{"formula": "unsupported 3-cation-layer Hf0.5Zr0.5O2 (111) slab cleaved from the monoclinic P21/c phase", "case": "alternating Hf and Zr planes, 4 H2O adsorbed per 49 Å² cell on each surface", "xc": "HSE06 on r2SCAN+rVV10 geometries", "remark": "not checked against measurements; sensitive to the arrangement of H; the k-mesh can miss a band edge", "ionization potential (IP) at the face with the higher vacuum level [eV]": 7.16, "ionization potential (IP) at the face with the lower vacuum level [eV]": 7.05, "electron affinity (E_vac − EC), higher-E_vac face [eV]": 1.45, "χ (surface with lower E_vac) [eV]": 1.34, "calculated VBM–CBM gap (counting any surface states) [eV]": 5.7}
{"formula": "isolated slab with 8 metal-atom layers built from bulk ferroelectric Pca21 ZrO2 in the (110) orientation", "case": "bulk P along [001], NH3 surface density of 3 per 37 Å² on each of the two faces", "xc": "r2SCAN+rVV10", "remark": "the same calculation in HSE06 missed its lab check; some molecules are loosely bound and turn easily; sensitive to the arrangement of H; the k-mesh can miss a band edge", "ionization energy (IE) from the bulk VBM to the mean vacuum level of the two faces [eV]": 5.44}
{"formula": "a free-standing (010) film of 6 cation layers cut from monoclinic (P21/c) HfO2", "case": "bare", "xc": "HSE06 on r2SCAN+rVV10 geometries", "remark": "this method missed its lab check; the k-mesh can miss a band edge", "ionization energy (IE) from the bulk VBM to the mean vacuum level of the two faces [eV]": 9.02}